First-principles data

| Crystal | Symmetry | System | Method | Remark | Result |
|---|---|---|---|---|---|
| a-SiO₂ with a surface OH coverage of 4.1 per nm² | - | reaction [C4H9O3P]H* + MoF6 → [C4H9O3P]MoF5* + HF at a full inhibitor layer of butylphosphonic acid (bound by BuPO3H2 + OH* → PC4H10O3* + H2O; 3.4 per nm²), 1.45 nm² of surface per supercell | rev-vdW-DF2//r2SCAN+rVV10 | not checked against measurements; from a constrained structure, not a true saddle; one patch of a glass that a learned potential made; the products lie above the transition state; the slab has a lower form; the top may be a constrained point on the way into the layer | ETS relative to the separated reactants 0.27 eV |
| aqueous cleavage of the Si-Ge bond of Si(OSiH3)2(GeH3)-GeH3 (a cluster model of SiGe under its native oxide) by F⁻ | - | 3 additional explicit water molecules, 1 M etchant, associative mechanism | PBE0-D3(BJ)/SMD//B3LYP-D4 | this method missed its lab check; rough, as its top isn't a saddle; ωB97M-V's barriers for Ge and SiGe are far above those from measured etch rates | activation free energy at 25 °C (largest rise from the reactants or any earlier minimum) 51.7 kJ mol⁻¹; log10 of the Eyring rate constant per bond (s⁻¹) at 25 °C and 1 M etchant 3.7 |
| amorphous InGaZnO₄ surface at a coverage of 6.9 OH per nm² | - | C atom (in C2H6Al; bonded to 3 H and Al; one of 2 alike) of reacted AlMe3 (split into C2H6Al (on O) and CH3 (on Ga)), adsorbed at a surface density of 0.86 × 10¹⁴ per cm² | r2SCAN ΔSCF on r2SCAN+rVV10 geometries | not checked against measurements; one small patch, and a learned potential made the glass; the surface is metastable, as it has a lower form; other products may be lower | C 1s core-electron binding energy shift (ΔCEBE) relative to C attached to 3 H and Al in an isolated Al(CH3)3 molecule -1.26 eV; initial-state C 1s binding-energy shift vs. C bound to 3 H and Al in gas-phase trimethylaluminum -0.26 eV; final-state (screening) part of the C 1s shift (relative to C bonded to 3 H and Al in gaseous AlMe3) -1.00 eV |
| single arsenic solute atom on a substitutional site 4.6 Å below the (101̄0) surface of ruthenium | - | - | r2SCAN+rVV10 on rescaled rev-vdW-DF2 geometries | the same calculation in rev-vdW-DF2 missed its lab check on pure metals | substitutional impurity formation energy (μ_As set by gaseous AsH₃ minus 3/2 H₂, μ_Ru by bulk solid Ru) 0.24 eV |
| clean (010)-oriented NiSi surface (Pnma convention, b shorter than a and c) | - | surface Ni atom (bonded to 4 Si, and to Cl of the adsorbate; 0.2 Å above the adsorbate-free surface's top heavy atom) beside intact adsorbed TiCl4, adsorbed at a surface density of 0.89 × 10¹⁴ per cm² | RPBE ΔSCF on r2SCAN+rVV10 geometries | its lab check passed, but had no case like this; the thin slab distorts; the surface is metastable, as it has a lower form; may be in another magnetic state; its calibration, in a metal, may not carry over; at best metastable, as a reacted form is lower | Fermi-referenced Ni 2p3/2 XPS binding energy calibrated to a single measured peak 852.95 eV |
| 4H-SiC | - | Cl substitutional on C, 4H polytype, charge 0, spin 1/2, on the hexagonal site of C, about Cs symmetry, nucleus: Si with 4 C at 1.88 to 1.91 Å and 1 Si at 2.64 Å, 2.64 Å from the atom with the most spin, mean of 2 alike | HSE | - | N↑ − N↓ in the atom's Voronoi cell 0.058 electrons; site-projected net spin of s character (PAW sphere) 0.003 electrons; p-projected spin magnetization within the atom's PAW sphere 0.001 electrons; d-orbital spin population in the atom's PAW sphere 0.015 electrons |
| MoF₅* + Zn* → MoF₄* + ZnF* on Mo(110) | - | - | harmonic transition-state theory on r2SCAN+rVV10//rev-vdW-DF2 | the same calculation in rev-vdW-DF2 missed its lab check on barriers; only an estimate, as no saddle converged | lg(kf/s⁻¹) at 200 °C, site-normalised, unit coverages 7.7; lg(kf/s⁻¹) at 300 °C, site-normalised, unit coverages 8.5; lg(kf/s⁻¹) at 400 °C, site-normalised, unit coverages 9.1; log10 of the backward rate constant in site⁻¹ s⁻¹ at 300 °C and unit coverages 6.2 |
| C | Fd-3m | Os on C's site, net spin 1 μB at charge +1 and 0 μB at charge 0 | HSE | from an extrapolated curve; such barriers missed their lab check, and real ones can be far lower | classical hole trapping barrier from configuration-coordinate potential energy curves, defect charge 0 before capture 0.87 eV |
| amorphous Ga-Zn oxide (Ga:Zn = 5:1) | - | O atom (bonded to 3 Ga; 3.98 Å from the defect) at an O vacancy holding two H (charge +2; as one H on metal and a hydroxyl; the missing O was bonded to 2 Ga and 2 Zn; nearest metals Ga at 1.8 Å, Zn at 2.2 Å, Ga at 2.3 Å, Zn at 2.5 Å and Ga at 3.2 Å) | r²SCAN | such values missed their lab check; a learned potential made the glass | ¹⁷O C_Q 4.42 MHz; η (EFG) 0.81 |
| amorphous phase of In-Ga-Zn-O with 2:1:1 cation stoichiometry | - | O atom (bonded to 2 In and 1 Ga; 3.87 Å from the defect) at an O vacancy (charge 0; the missing O was bonded to 2 In and 2 Zn; nearest metals In at 1.3 Å, In at 1.8 Å, Zn at 2.3 Å, Zn at 2.7 Å and Ga at 3.5 Å) | HSE06 on r2SCAN geometries | such values missed their lab check; a learned potential made the glass; includes a lasting rearrangement of the glass | ¹⁷O C_Q 6.03 MHz |
| the gas-phase reaction GeCl4 + HF → GeFCl3 + HCl | - | - | CCSD(T)//PBE0-D3(BJ) | - | 298 K reaction enthalpy 6.9 kJ mol⁻¹ |
| freestanding ZrO₂ membrane with (001) faces and 6 cation layers, derived from the polar oIII polymorph (Pca2_1) | - | P ∥ c, NH₂⁻(ads) on the P+ face and H⁺(ads) on the P− face, 1 of each per 27 Å² cell | HSE06 on r2SCAN+rVV10 geometries | this method missed its lab check; sensitive to the arrangement of H; the k-mesh can miss a band edge | ionisation energy from the bulk band edge (polarisation's positive face) 6.18 eV; depth of the bulk valence band maximum below the vacuum level of the negative polar face 7.52 eV |
| anatase (TiO₂) | - | Cu substitutional on Ti, charge +2, spin 5/2, about Cs symmetry, nucleus: O with 2 Ti at 1.92 to 1.94 Å and 1 Cu at 1.93 Å, 1.93 Å from the atom with the most spin | PBEsol on HSE06 geometries | a lower, rearranged state exists | ¹⁷O A_iso -11.2 MHz; ¹⁷O dipolar hyperfine coupling T (A∥ = a_iso + 2T) -3.91 MHz; nuclear quadrupole coupling constant of ¹⁷O -3.93 MHz; N↑ − N↓ in the atom's Voronoi cell 0.143 electrons |
| MoP | P6̄m2 | H interstitial, H absorbed from H₂ gas into its preferred site, coordinated to 3 Mo | r²SCAN | not checked against measurements | solution energy E_sol excluding zero-point energy 0.50 eV; ZPE-corrected solution energy 0.57 eV |
| Zr-substituted GaN in the zinc blende structure, 18.8% of cation sites, charge-balanced by empty cation sites (6.25% of cation sites) | - | fully relaxed Ga₃₆Zr₉N₄₈ supercell, one special quasi-random structure | r2SCAN+rVV10 | not checked against measurements | a-axis lattice constant 4.560 Å |
| Si3Ge (P-4m2) with Te on 6.25% of the Ge sites (7.5×10²⁰ cm⁻³) | - | ordered alloy, periodic array of neutral dopants, at the undoped r2SCAN lattice, no spin-orbit coupling | r²SCAN | the same calculation in HSE06 missed its lab check | c-axis optical effective mass of the undoped host at the same electron density in the rigid-band approximation 0.491 m0; free-carrier optical mass for light polarized perpendicular to c (rigid-band host, equal electron concentration) 0.447 m0 |